a-InGaZnO4 (cooling rate 270 K/ps), O atom (bonded to 3 In and 1 Zn; 3.39 Å from the defect) at an O vacancy (charge 0; the missing O was bonded to 2 In and 1 Ga; nearest metals In at 1.7 Å, In at 1.8 Å, Ga at 2.4 Å, Ga at 3.5 Å and In at 3.7 Å) | r²SCAN (remark: such values missed their lab check; a learned potential made the glass; includes a lasting rearrangement of the glass) | oxygen-17 quadrupolar coupling C_Q: 1.24 MHz | quadrupole asymmetry parameter η: 0.65
breaking of the In-N bond in a cluster model of InN, In(OH)F(H2O)-NHIn(OH)2(H2O), on reaction with OH⁻ in the aqueous phase, 3 additional explicit water molecules, 1 M etchant, hydrolysis | LC-ωPBE-D3(BJ)/SMD//B3LYP-D4 (remark: this method missed its lab check; includes the metal's uptake of water; the metal may hold too few waters; forms with a further bridge, which can be much lower, were left out) | complexation free energy at 25 °C (reactant complex minus separated reactants): -42.4 kJ mol⁻¹ | Gibbs energy of activation Δ‡G from separated reactants (indium–nitrogen bond cleavage, T = 25 °C): 20.8 kJ mol⁻¹ | product-complex free energy at 25 °C, referenced to the free reactants: -29.1 kJ mol⁻¹
RuF(OH)⁻ formation by electron attachment to gas-phase RuF2(OH) with loss of a neutral fluorine atom | r2SCAN-D4//ωB97X-D3(BJ) (remark: not checked against measurements; an electronic state is unsure) | thermochemical threshold at 0 K: 2.18 eV
reaction Mo((CH3)3CN)2(C2H5)Cl* → Mo((CH3)3CN)2(C2H4)Cl* + H* on Mo(110) | harmonic transition-state theory on r2SCAN+rVV10//rev-vdW-DF2 (remark: the same calculation in rev-vdW-DF2 missed its lab check on barriers; a bond is so stretched that an adsorbate may be little more than its pieces) | log10 kf(200 °C) in s⁻¹: 9.0 | log10 kf(300 °C) in s⁻¹: 9.5 | log10 kf(400 °C) in s⁻¹: 10.0
non-crystalline In-Zn oxide of metal composition In:Zn = 2:1, In atom (bonded to 4 O and 1 H; to 6 O without the defect; 2.12 Å from the defect) at an O vacancy holding one H (charge +1; as H on metal; the missing O was bonded to 3 In; nearest metals In at 1.8 Å, In at 2.1 Å, In at 3.5 Å, In at 3.6 Å and In at 3.6 Å) | r²SCAN (remark: not checked against measurements; a learned potential made the glass; includes a lasting rearrangement of the glass; without the cell's charged background, about 0.2 eV higher per unit of positive charge; with the core hole its sign may differ) | In 1s BE shift (initial state only) vs. mean In BE of the defect-free film: 0.37 eV | initial-state indium 1s core-electron binding energy minus that of the same atom without the defect: 0.77 eV
the gas-phase dissociative electron attachment e⁻ + GaF(OH)2 → GaF(OH)⁻ + OH | PBE0-D3(BJ)//ωB97X-D3(BJ) (remark: not checked against measurements) | thermochemical threshold at 0 K: 1.74 eV
Mo(110)/amorphous Al2O3/Mo(110) with an excess of 6.2 O atoms nm⁻², O atom (bonded to 2 Al at 1.75 to 1.79 Å and 1 Mo at 2.15 Å; 2.2 Å into the amorphous Al2O3 from the electrode's outer plane) in a stack | LAK ΔSCF on r2SCAN geometries (remark: atoms' shifts narrowly missed their lab check; one small model of the interface; the stack has a lower, rebuilt form; the shift's zero is unsure by a few tenths of an eV) | O 1s BE shift (reference: mean peak position in amorphous Al2O3, 3–5.5 Å from the metal): -0.98 eV
amorphous SiO2 with 4.1×10¹⁴ OH/cm², reaction O-H* + Ti(NMe2)4 → O-Ti(NMe2)3* + HNMe2 (Ti(NMe2)4 = tetrakis(dimethylamido)titanium), 1.45 nm² supercell | ωB97M-V//r2SCAN+rVV10 (remark: not checked against measurements; one patch of a glass that a learned potential made; the slab has a lower form) | ΔE_rxn (separated reactants → adsorbed products): -1.52 eV | reaction energy from the separated reactants to the separated products: -1.43 eV | gaseous product desorption energy: 0.09 eV
InF3(01-12), reaction In(py)* + 3 F* → In vacancy + InF3(py)(g) (py = pyridine) at a top In atom (originally bonded to 6 F), 1.17 nm² cell | r2SCAN+rVV10 (remark: not checked against measurements) | E_des of the etch product: 4.64 eV
Mo2N (I41/amd), randomly placed Mo vacancies, 6.2 per 100 lattice sites, or 9% of the Mo sites | GGA-PBEsol (remark: the perfect host distorts too; even the perfect host changes shape in PBEsol, so it may not keep this structure) | crystallographic density Dx: 8.99 g/cc | volume change relative to the perfect crystal with the same number of lattice sites (uncertainty at least 0.5 percentage points): -2.7 %
clean NiAl(110), Co atom (bonded to 7 C, and to Al of the surface) of intact adsorbed CoCp(CO)2, θ = 1.08 nm⁻² | RPBE ΔSCF on r2SCAN+rVV10 geometries (remark: not checked against measurements; less sure for a transition metal in a compound) | core-level Co 2p3/2 binding-energy shift (relative to Co bonded to 7 C in gaseous CoCp(CO)2, after adding the adsorbate-free surface's work function): -2.65 eV
gas-phase electron-impact dissociative ionization HCO + e⁻ → H⁺ + CO + 2e⁻ | ωB97M-V//ωB97X-D3(BJ) (remark: not checked against measurements) | thermochemical threshold at 0 K: 14.07 eV
non-crystalline Ga-Zn oxide of metal composition Ga:Zn = 1:2, Ga atom (neighbours O at 1.80, 1.85, 1.86 and 1.87 Å; nearest metal Zn at 2.72 Å), no defects, quench #2 | LAK ΔSCF on r2SCAN geometries (remark: not checked against measurements; a learned potential made the glass) | Ga 2p core-level binding energy shift relative to the Ga average in the defect-free film: -0.62 eV
dissociation of adsorbed Al(CH3CH(CH2)CH3)Br into adsorbed AlBr and CH3CH(CH2)CH3 on Al-terminated Al3Ta(110) | rev-vdW-DF2 (remark: this method missed its lab check) | activation barrier relative to the adsorbed reactant: 1.11 eV
SiCl3I* → SiCl3* + I* on Co/Si-terminated CoSi(100) | rev-vdW-DF2 (remark: not checked against measurements) | reaction energy E_rxn, non-interacting separate adsorbates: -1.40 eV
adlayer of Cp on Co(0001), surface cell area 1.33 nm² | rev-vdW-DF2 | eΦ at an adsorbate coverage of 0.8 per nm²: 4.55 eV | average QTAIM (Bader) charge per adsorbate at 0.8 nm⁻²: -0.44 e | eΦ at an adsorbate coverage of 1.5 per nm²: 4.07 eV | average QTAIM (Bader) charge per adsorbate at 1.5 nm⁻²: -0.51 e | eΦ at an adsorbate coverage of 2.3 per nm²: 3.71 eV | average QTAIM (Bader) charge per adsorbate at 2.3 nm⁻²: -0.56 e
gaseous ZnH(NMe2), name: (dimethylamido)hydridozinc | binary-encounter-Bethe (BEB) theory on Hartree-Fock orbitals with an ωB97M-V threshold (remark: not checked against measurements) | 50 eV total electron ionisation (EI) cross-section: 10.5 Å² | 70 eV total electron ionisation (EI) cross-section: 11.2 Å² | 100 eV total electron ionisation (EI) cross-section: 11.0 Å² | 200 eV total electron ionisation (EI) cross-section: 9.05 Å² | 500 eV total electron ionisation (EI) cross-section: 5.62 Å² | 1000 eV total electron ionisation (EI) cross-section: 3.53 Å²
amorphous phase of In-Ga-Zn-O with 2:2:1 cation stoichiometry, O atom (neighbours Ga at 1.87 Å (which has 4 O), Ga at 1.95 Å (5 O), In at 2.16 Å (5 O), Zn at 2.24 Å (6 O)), defect-free, melt-quenched sample 3, broadened by 1 eV, energy scale aligned to the experimental peak of ZnO | LAK with a full core hole on r2SCAN geometries (remark: not checked against measurements; a learned potential made the glass) | O K-edge XANES peak height (absolute cross section, peak 1 of 3): 1.25 Mb | O K-edge absorption cross section at the 2nd of 3 peaks: 0.76 Mb | O K-edge XAS peak height (absolute cross section, 3rd of 3 peaks): 0.37 Mb
reaction RuO(tmm)* → RuO* + tmm* on Ru(0001), tmm: trimethylenemethane | rev-vdW-DF2 (remark: this method missed its lab check) | activation barrier relative to the adsorbed reactant: 0.72 eV
diamond (carbon), Nb_{C} defect, off-centre Nb configuration, q = +1, n_def = 1 × 10^20 cm^-3, phonon–electron scattering omitted | PBEsol (partly with r2SCAN force constants) + T-matrix and Boltzmann transport (remark: the same calculation in r2SCAN missed its lab check on dopants that give free carriers; from a small supercell, whose images affect the defect strongly) | lattice thermal conductivity reduction at room temperature: 81 % | added lattice thermal resistivity Δ(1/κL) at room temperature: 1.9 m K/kW
Cl in place of one Ni atom 0.5 Å below the Ni/Si-terminated NiSi(111) surface, axes b < a < c, Cl relaxes off the site | BEEF-vdW on rescaled rev-vdW-DF2 geometries (remark: the same calculation in rev-vdW-DF2 missed its lab check on pure metals; metastable, as the impurity lies lower away from the site) | energy to replace nickel with chlorine, using ferromagnetic solid nickel and gas-phase HCl minus ½ H2 as reservoirs: 0.60 eV
gas-phase reaction InHBr2 → InBr2 + H | ωB97M(2)//PBE0-D3(BJ) (remark: not checked against measurements) | reaction enthalpy for bond cleavage at 298 K: 278.2 kJ mol⁻¹
amorphous Ga2O3, Ga atom (bonded to 5 O; 3.71 Å from the defect) at interstitial H (charge -1; as a hydroxyl; nearest metals Ga at 2.6 Å, Ga at 2.6 Å, Ga at 2.8 Å, Ga at 2.8 Å and Ga at 2.9 Å) | LAK on r2SCAN geometries (remark: such values missed their lab check; a learned potential made the glass; metals trap two of the electrons, and in HSE06 such forms are almost never as stable as charge +1) | C_Q (e²qQ/h) of ⁷¹Ga: 13.2 MHz
gas-phase reaction NH3 + cyclo[OSiH2OSiH2OSiH2OSiH2] → NH2SiH2OSiH2OSiH2OSiH2OH, second reactant: a molecular model of a siloxane ring of four Si; surface modeled: silica | PBE0-D3(BJ)//ωB97X-D3(BJ) (remark: not checked against measurements) | reaction enthalpy ΔHr (298 K): 34.6 kJ mol⁻¹